Computed values

La2FeAlO6 [R-3, No. 148] by r²SCAN+U => electron occupation of the 5d subshell per lanthanum atom 1.2, occupied La 5d band centre relative to the VBM -2.81 eV, electron occupation of the 4f subshell per lanthanum atom 0.2, occupied La 4f band centre relative to the VBM -1.93 eV, electron occupation of the 3d subshell per iron atom 5.6, occupied Fe 3d band centre relative to the VBM -5.53 eV
Sc3Co7B2 [R-3m] by r²SCAN => electron occupation of the 3d subshell per scandium atom 1.9, DOS-weighted average of E − EF over occupied Sc 3d states -2.24 eV, electron occupation of the 3d subshell per cobalt atom 7.8, DOS-weighted average of E − EF over occupied Co 3d states -2.48 eV, electron occupation of the 2p subshell per boron atom 2.8, DOS-weighted average of E − EF over occupied B 2p states -4.26 eV
Pd8Ga2Si [C2/m, No. 12] by r²SCAN => electron occupation of the 3p subshell per silicon atom 2.6, DOS-weighted average of E − EF over occupied Si 3p states -4.38 eV
CaPdPtGa5 [Imm2, No. 44] by r²SCAN => electron occupation of the 4p subshell per gallium atom 2.2, DOS-weighted average of E − EF over occupied Ga 4p states -3.79 eV
HfNF [Pmmn, No. 59] by r²SCAN+rVV10 => electron occupation of the 5d subshell per hafnium atom 1.8, occupied Hf 5d band centre relative to the VBM -4.30 eV, electron occupation of the 2p subshell per nitrogen atom 4.2, occupied N 2p band centre relative to the VBM -2.99 eV, electron occupation of the 2p subshell per fluorine atom 5.6, occupied F 2p band centre relative to the VBM -6.25 eV
ScZrPtCu [F-43m, No. 216] by r²SCAN => electron occupation of the 3d subshell per copper atom 9.7, DOS-weighted average of E − EF over occupied Cu 3d states -3.28 eV
Mn2Pd3Cu2 [C2/m, No. 12] by r²SCAN => electron occupation of the 3d subshell per manganese atom 5.4, DOS-weighted average of E − EF over occupied Mn 3d states -3.36 eV, electron occupation of the 4d subshell per palladium atom 9.4, DOS-weighted average of E − EF over occupied Pd 4d states -3.20 eV, electron occupation of the 3d subshell per copper atom 9.8, DOS-weighted average of E − EF over occupied Cu 3d states -2.68 eV
KFeHfS3 [P2_1/m, No. 11] by r²SCAN => electron occupation of the 3p subshell per potassium atom 6.0, occupied K 3p band centre relative to the VBM -14.59 eV, electron occupation of the 3d subshell per iron atom 6.7, occupied Fe 3d band centre relative to the VBM -2.43 eV, electron occupation of the 5d subshell per hafnium atom 2.8, electron occupation of the 3p subshell per sulfur atom 4.8
LiUSiO5 [C2/c, No. 15] by r²SCAN+U => electron occupation of the 6d subshell per uranium atom 1.6, occupied U 6d band centre relative to the VBM -4.02 eV, electron occupation of the 5f subshell per uranium atom 2.5, occupied U 5f band centre relative to the VBM -1.56 eV, electron occupation of the 3p subshell per silicon atom 0.8, occupied Si 3p band centre relative to the VBM -4.62 eV
calcium chromate(V) [C2, No. 5] by r²SCAN+U => electron occupation of the 3d subshell per chromium atom 3.9, occupied Cr 3d band centre relative to the VBM -5.05 eV, electron occupation of the 2p subshell per oxygen atom 5.0, occupied O 2p band centre relative to the VBM -4.10 eV
Na3TlPa2Te6 [C2/m, No. 12] by r²SCAN+rVV10 => electron occupation of the 6s subshell per thallium atom 1.9, occupied Tl 6s band centre relative to the VBM -4.45 eV, electron occupation of the 6p subshell per thallium atom 1.2, electron occupation of the 6d subshell per protactinium atom 2.5, electron occupation of the 5f subshell per protactinium atom 1.8, occupied Pa 5f band centre relative to the VBM -0.67 eV
Ca2NiZn [Amm2, No. 38] by r²SCAN => electron occupation of the 3d subshell per nickel atom 9.2, DOS-weighted average of E − EF over occupied Ni 3d states -1.44 eV, electron occupation of the 3d subshell per zinc atom 10, DOS-weighted average of E − EF over occupied Zn 3d states -7.41 eV
barium cerium oxide [Pm-3m, No. 221] by r²SCAN => electron occupation of the 2p subshell per oxygen atom 4.8, occupied O 2p band centre relative to the VBM -1.59 eV
Zr2AuP [R-3m, No. 166] by r²SCAN => electron occupation of the 4d subshell per zirconium atom 3.1, DOS-weighted average of E − EF over occupied Zr 4d states -2.71 eV, electron occupation of the 5d subshell per gold atom 9.6, DOS-weighted average of E − EF over occupied Au 5d states -4.95 eV, electron occupation of the 3p subshell per phosphorus atom 3.7, DOS-weighted average of E − EF over occupied P 3p states -4.06 eV
La5CoIn [P4/mmm, No. 123] by r²SCAN => electron occupation of the 5s subshell per indium atom 1.2, DOS-weighted average of E − EF over occupied In 5s states -5.27 eV, electron occupation of the 5p subshell per indium atom 2.2, DOS-weighted average of E − EF over occupied In 5p states -1.27 eV
La4ZnSn3 [Pmm2] by r²SCAN => electron occupation of the 5s subshell per tin atom 1.4, DOS-weighted average of E − EF over occupied Sn 5s states -7.26 eV, electron occupation of the 5p subshell per tin atom 2.9, DOS-weighted average of E − EF over occupied Sn 5p states -1.97 eV